Simulation summary

r2SCAN meta-GGA run on BaY2Si2O7F2 in P-1 finished: relative change in cell parameter a (%) for a relative volume change of 1% = 0.51, percentage b-axis strain at 1% volumetric strain = 0.22, Δc/c_0 in percent at a ΔV/V_0 of 1% = 0.12
r²SCAN+rVV10 run on 3R-MoS2 in R3m finished: relative change in cell parameter a (%) for a relative volume change of 1% = 0.09, Δc/c_0 in percent at a ΔV/V_0 of 1% = 0.83
r2SCAN meta-GGA run on PdP2O6 in Pmna finished: relative change in cell parameter a (%) for a relative volume change of 1% = -0.04, percentage b-axis strain at 1% volumetric strain = 0.51, Δc/c_0 in percent at a ΔV/V_0 of 1% = 0.52
r2SCAN meta-GGA run on Ca2Pt3O8 in R-3m finished: relative change in cell parameter a (%) for a relative volume change of 1% = 0.23, Δc/c_0 in percent at a ΔV/V_0 of 1% = 0.54
r²SCAN+rVV10 run on CsBr3 in Pnma finished: relative change in cell parameter a (%) for a relative volume change of 1% = 0.36, percentage b-axis strain at 1% volumetric strain = 0.42, Δc/c_0 in percent at a ΔV/V_0 of 1% = 0.21
r2SCAN meta-GGA run on Bi6VO12 in R-3 finished: relative change in cell parameter a (%) for a relative volume change of 1% = 0.37, Δc/c_0 in percent at a ΔV/V_0 of 1% = 0.26
r2SCAN meta-GGA run on Ba3Cu3Sc4O12 in I4/mcm finished: relative change in cell parameter a (%) for a relative volume change of 1% = 0.33, Δc/c_0 in percent at a ΔV/V_0 of 1% = 0.34
r²SCAN+U run on BaYCuFeO5 in P4mm finished: relative change in cell parameter a (%) for a relative volume change of 1% = 0.12, Δc/c_0 in percent at a ΔV/V_0 of 1% = 0.76
r2SCAN meta-GGA run on La6IrO12 in R-3 finished: relative change in cell parameter a (%) for a relative volume change of 1% = 0.33, Δc/c_0 in percent at a ΔV/V_0 of 1% = 0.35
r²SCAN+U run on CuMnO2 in C2/m finished: relative change in cell parameter a (%) for a relative volume change of 1% = 0.70, percentage b-axis strain at 1% volumetric strain = 0.25, Δc/c_0 in percent at a ΔV/V_0 of 1% = 0.10
r²SCAN+U run on Mg2Mo3O8 in P6_3mc finished: relative change in cell parameter a (%) for a relative volume change of 1% = 0.25, Δc/c_0 in percent at a ΔV/V_0 of 1% = 0.50
r2SCAN meta-GGA run on Zr3O in P6322 finished: relative change in cell parameter a (%) for a relative volume change of 1% = 0.34, Δc/c_0 in percent at a ΔV/V_0 of 1% = 0.33